{"formula": "Te2Se", "sg": "P6_3mc, hexagonal", "case": "P63mc symmetry prior to optimization", "xc": "rev-vdW-DF2", "heat of formation [eV atom⁻¹]": 0.02}
{"formula": "Bi2Sb2Se3", "sg": "R-3m, rhombohedral", "xc": "PET-OMAD-S+D3(BJ) (machine-learned potential)", "bulk modulus K [GPa]": 46}
{"formula": "Zr5Sb4 (zirconium antimonide)", "sg": "P6_3/mcm, hexagonal", "case": "(11-20) in-plane biaxial strain of -2%", "xc": "DFT (PBEsol)", "DOS within ~0.4 eV of E_F [states/eV per atom]": 0.579, "average in-plane stress (σ_xx + σ_yy)/2 (tensile > 0) [GPa]": -4.415}
{"formula": "TlCu2InCl6", "sg": "R-3", "xc": "WC", "remark": "doubtful: it includes the strain energy of another functional's geometry", "heat of formation [eV atom⁻¹]": -0.84}
{"formula": "W4PtGaS8 (tungsten platinum gallium sulfide)", "sg": "F-43m, cubic", "xc": "HSE06 hybrid DFT", "volume [Å3/atom]": 18.0}
{"formula": "NaBeAs (sodium beryllium arsenide)", "sg": "P4/nmm, tetragonal", "xc": "SevenNet-0 (machine-learned potential)", "minimum optical phonon frequency ω_min at the Γ point (imaginary modes negative) [1/cm]": 97.69}
{"formula": "W3VS8 (tungsten vanadium sulfide)", "sg": "P-6m2, hexagonal", "xc": "rev-vdW-DF2", "DOS within ~0.4 eV of E_F [states/eV per atom]": 0.177, "spin polarisation in the vicinity of the Fermi level [%]": -14.48, "maximum atom-resolved spin moment [Bohr magnetons]": 0.643}
{"formula": "Co2Au2GaSb", "sg": "P-6m2", "xc": "PBEsol+DMFT", "largest long-lived d-shell local moment in the paramagnetic state [Bohr magnetons]": 0.367, "largest unscreened (instantaneous) d-shell local moment [Bohr magnetons]": 1.417, "quasiparticle mass enhancement factor m*/m_b": 1.549}
{"formula": "Zr3Co2NiSi3", "sg": "P3m1", "xc": "r2SCAN meta-GGA", "volume [Å3/atom]": 16.5}
{"formula": "Ti2TaVN2 (titanium tantalum vanadium nitride)", "sg": "P4mm, tetragonal", "case": "(100) in-plane biaxial strain of -1.5%", "xc": "PBEsol+DMFT", "calculated band gap [eV]": 0.00}
{"formula": "Si2GeSn", "sg": "Pmm2", "xc": "PET-OMAD-S (machine-learned potential)", "minimum optical phonon frequency ω_min at the Γ point (imaginary modes negative) [1/cm]": 69.66}
{"formula": "body-centered cubic V", "case": "uniaxially strained by +1.5% along [111]", "xc": "PBEsol+DMFT", "calculated band gap [eV]": 0.00, "experiment": "unstrained V (Im-3m): band gap = 0 eV (a metal, no gap)"}
{"formula": "Pt-In compound Pt7In3", "sg": "C2/m, monoclinic", "case": "uniaxially strained by -1.6% along [010]", "xc": "SevenNet-0 (machine-learned potential)", "volume [Å3/atom]": 17.0}
{"formula": "Rb2LiAuH6", "sg": "I4/mmm", "xc": "r2SCAN meta-GGA", "average electron effective mass [m_0]": 0.95}
{"formula": "TiNbMo2O6 (titanium niobium molybdenum oxide)", "sg": "R3, rhombohedral", "xc": "DFT-LDA", "magnetic moment per atom [μ_B/atom]": 0.11}
{"formula": "Ba-Au-Mg-Tl compound Ba2Au6MgTl5", "sg": "Pm, monoclinic", "xc": "HISS", "DOS within ~0.4 eV of E_F [states/eV per atom]": 0.355}
{"formula": "MoCo3Si5", "sg": "I-4m2", "xc": "DFT-LDA", "heat of formation [eV atom⁻¹]": -0.53}
{"formula": "Ga2TeSe", "sg": "Ima2", "case": "+3% biaxial strain in the (001) plane", "xc": "r2SCAN meta-GGA", "volume [Å3/atom]": 27.0}
{"formula": "In7GaTe3Se5", "sg": "P3m1, trigonal", "xc": "HSE06+D3", "volume [Å3/atom]": 31.9}
{"formula": "B2PAs", "sg": "I-42d, tetragonal", "case": "uniaxially strained by +0.8% along [001]", "xc": "HSE06 hybrid DFT", "calculated direct gap E_g,dir [eV]": 2.145, "direction-averaged hole mass m_h (harmonic mean) [m_0]": 0.265, "strain energy E_s [meV per atom]": 0.733, "uniaxial stress (tension positive) [GPa]": 2.422}
{"formula": "Fe-Co-Sn compound Fe4CoSn2", "sg": "R-3m, rhombohedral", "case": "external pressure of 12 GPa", "xc": "SevenNet-0 (machine-learned potential)", "volume [Å3/atom]": 13.1}
{"formula": "Cs4RhO4 (cesium rhodium oxide)", "sg": "C2/m, monoclinic", "xc": "HSE06 hybrid DFT", "calculated band gap [eV]": 2.40}
{"formula": "C2H6Cd", "sg": "P2_1/c, monoclinic", "xc": "r2SCAN meta-GGA", "calculated band gap [eV]": 3.99}
{"formula": "Y2Ni4AlSi3 (yttrium nickel aluminum silicide)", "sg": "P-4m2, tetragonal", "case": "(001) in-plane biaxial strain of -0.8%", "xc": "BEEF-vdW", "strain energy E_s [meV per atom]": 1.149, "average in-plane stress (σ_xx + σ_yy)/2 (tensile > 0) [GPa]": -1.348}